Simulation summary

According to r²SCAN+rVV10, a-Se-Ge-Sb (22.2 at.% Ge and 22.2 at.% Sb, balance Se) (remark: a learned potential made the glass; this method failed its lab check; its conductivities tend to be low) has a kAF (T = 300 K) of 0.164 W/mK and a heat diffusivity at room temperature of 0.122 mm²/s.

At the r²SCAN+rVV10 level, amorphous silicon strontium magnesium oxynitride (Sr/(Si+Sr+Mg) = 0.16, Mg/(Si+Sr+Mg) = 0.05, N/(N+O) = 0.54) (remark: a learned potential made the glass; this method failed its lab check; its conductivities tend to be low) shows a kAF (T = 300 K) of 0.942 W/mK and a heat diffusivity at room temperature of 0.489 mm²/s.

According to r²SCAN+rVV10, amorphous Hf75Si25 oxynitride with 16% N (remark: a learned potential made the glass; this method failed its lab check; its conductivities tend to be low) has a kAF (T = 300 K) of 0.717 W/mK and a heat diffusivity at room temperature of 0.304 mm²/s.

According to r²SCAN+rVV10, a-Al₀.₅₂Lu₀.₂₁Hf₀.₁₈Si₀.₀₉O₁.₆₄ (remark: a learned potential made the glass; this method failed its lab check; its conductivities tend to be low) has a kAF (T = 300 K) of 0.839 W/mK and a heat diffusivity at room temperature of 0.354 mm²/s.

At the r²SCAN+rVV10 level, amorphous Hf67Al33 oxynitride with 14% N (remark: a learned potential made the glass; this method failed its lab check; its conductivities tend to be low) shows a kAF (T = 300 K) of 0.823 W/mK and a heat diffusivity at room temperature of 0.329 mm²/s.

At the r²SCAN+rVV10 level, a-Bi₀.₅₅Pb₀.₄₅O₁.₂₈ (remark: a learned potential made the glass; the cells have voids; this method failed its lab check; its conductivities tend to be low) shows a kAF (T = 300 K) of 0.359 W/mK and a heat diffusivity at room temperature of 0.203 mm²/s.

According to r²SCAN+rVV10, a-Ba₀.₃₆Al₀.₃₅Hf₀.₂₉O₁.₄₇ (remark: a learned potential made the glass; this method failed its lab check; its conductivities tend to be low) has a kAF (T = 300 K) of 0.540 W/mK and a heat diffusivity at room temperature of 0.272 mm²/s.

At the r²SCAN+rVV10 level, a-As₀.₂₁S₀.₇₉ (remark: a learned potential made the glass; this method failed its lab check; its conductivities tend to be low) shows a kAF (T = 300 K) of 0.159 W/mK and a heat diffusivity at room temperature of 0.117 mm²/s.

At the r²SCAN+rVV10 level, amorphous Si22Zr18Zn6Te54 oxide (remark: a learned potential made the glass; this method failed its lab check; its conductivities tend to be low) shows a kAF (T = 300 K) of 0.528 W/mK and a heat diffusivity at room temperature of 0.262 mm²/s.

At the r²SCAN+rVV10 level, a-Al₀.₅₈Ti₀.₄₂O₁.₇₁ (remark: a learned potential made the glass; this method failed its lab check; its conductivities tend to be low) shows a kAF (T = 300 K) of 1.38 W/mK and a heat diffusivity at room temperature of 0.538 mm²/s.

At the r²SCAN+rVV10 level, amorphous silicon aluminum oxynitride (Al/(Si+Al) = 0.25, N/(N+O) = 0.2) (remark: a learned potential made the glass; this method failed its lab check; its conductivities tend to be low) shows a kAF (T = 300 K) of 0.951 W/mK and a heat diffusivity at room temperature of 0.523 mm²/s.

At the r²SCAN+rVV10 level, amorphous silicon-carbon-nitrogen-hydrogen (8 at.% Si, 63 at.% C, 7 at.% N and 22 at.% H, mass density 1.987 g cm⁻³) (remark: a learned potential made the glass; this method failed its lab check; its conductivities tend to be low) shows a kAF (T = 300 K) of 1.02 W/mK and a heat diffusivity at room temperature of 0.593 mm²/s.

According to r²SCAN+rVV10, amorphous zirconium hafnium oxide (Hf/(Zr+Hf) = 0.21) (remark: a learned potential made the glass; this method failed its lab check; its conductivities tend to be low) has a kAF (T = 300 K) of 0.980 W/mK and a heat diffusivity at room temperature of 0.386 mm²/s.

According to r²SCAN+rVV10, amorphous silicon-carbon-hydrogen (22 at.% Si, 64 at.% C and 14 at.% H, mass density 2.324 g cm⁻³) (remark: a learned potential made the glass; this method failed its lab check; its conductivities tend to be low) has a kAF (T = 300 K) of 1.03 W/mK and a heat diffusivity at room temperature of 0.555 mm²/s.

At the r²SCAN+rVV10 level, a-Hf₀.₇₅Ti₀.₂₅O₂ (remark: a learned potential made the glass; this method failed its lab check; its conductivities tend to be low) shows a kAF (T = 300 K) of 0.872 W/mK and a heat diffusivity at room temperature of 0.337 mm²/s.

According to r²SCAN+rVV10, amorphous Zr67La25Ta8 oxide (remark: a learned potential made the glass; this method failed its lab check; its conductivities tend to be low) has a kAF (T = 300 K) of 0.895 W/mK and a heat diffusivity at room temperature of 0.374 mm²/s.